At the LDA level, Zr2CN in R-3m shows a repulsion by spin fluctuations μₛ of 0.03. According to LDA, BaNi2P2 in I4/mmm has a repulsion by spin fluctuations μₛ of 0.14. According to LDA, CaRu2P2 in I4/mmm has a repulsion by spin fluctuations μₛ of 0.04.